compound, space group, case, functional, remark, result
"Sn:MgZnO2 (Pmc2₁) at [Sn] = 6.6×10²⁰ cm⁻³, i.e. 3.12% of the Mg sites", -, "ordered alloy, periodic array of neutral dopants, at the undoped r2SCAN lattice, no spin-orbit coupling", LAK on r2SCAN geometries, not checked against measurements, "theoretical first moment of the second-lowest in-gap impurity band, measured from the VBM 1.63 eV; theoretical lowest energy of the second-lowest impurity band in the forbidden gap, measured from the valence-band maximum 1.54 eV; theoretical E_top of the second-lowest in-gap impurity band − E_VBM 1.65 eV; filling of the second-lowest impurity band in the gap 100 %; Sn weight of the second-lowest in-gap impurity band 30 %; localization on the atoms neighbouring Sn of the second-lowest in-gap impurity band 52 %"
SiC (carborundum), F-43m, "Ge_Si at the C-core Lomer edge dislocation, Burgers vector 1/2⟨110⟩, line along ⟨110⟩, glide plane (001), core structure: 5/7 ring, one defect per 12.3 Å of line", r²SCAN, this method missed its lab check in Si; the crystal between the cell's cores is strongly sheared, "defect–dislocation binding energy at EF = EV + 0.34 eV, positive for attraction 0.60 eV; defect–dislocation binding energy at EF = EV + 1.66 eV, positive for attraction 0.60 eV"
RhCl(CO)2 on the (211) surface of rhodium precovered with 5.6 aluminum atoms per nm², -, 1.07 nm² cell, rev-vdW-DF2, a ligand is bound by another atom than usual; an adsorbed state may be short-lived; it may split as it lands, "d(Rh_ads–Al_surf), shortest 2.38 angstrom; shortest Rh_ads–Rh_surf distance 2.85 angstrom; d(C_ads–Rh_surf), shortest 1.99 angstrom; d(Cl_ads–Rh_surf), shortest 2.42 angstrom; Rh–C bond distance in the adsorbate 1.84 angstrom; maximum C–O bond distance in the adsorbate 1.22 angstrom"
the reaction PH2* → PH* + H* on Co/Si-terminated CoSi2(110), -, -, RPBE//rev-vdW-DF2, not checked against measurements, reaction energy for separately adsorbed reactants and products 0.08 eV